{"compound": "Co3GeSi", "space_group": "Cmcm, No. 63", "system": "-2.4% biaxial strain in the (001) plane", "method": "DFT-PBEsol", "cell parameter a [angstrom]": 2.730, "lattice constant b [angstrom]": 11.34, "c-axis length [angstrom]": 7.361, "density [g/cm3]": 8.086, "average nearest-neighbour interatomic distance [angstrom]": 2.277, "minimum first-shell distance around Si [angstrom]": 2.235}
{"compound": "gamma-manganese sulfide", "space_group": "P63mc, No. 186", "system": "at 0.5 GPa", "measured": "MnS (wurtzite, P63mc) at ambient pressure: a = 3.98, c = 6.43 Å, density 3.248 g/cm³", "method": "DFT-PBEsol", "remark": "not the ground state", "cell parameter a [angstrom]": 3.921, "c-axis length [angstrom]": 6.316, "density [g/cm3]": 3.436, "average nearest-neighbour interatomic distance [angstrom]": 2.388, "minimum first-shell distance around S [angstrom]": 2.388, "largest S–ligand distance in the first coordination shell [angstrom]": 2.397}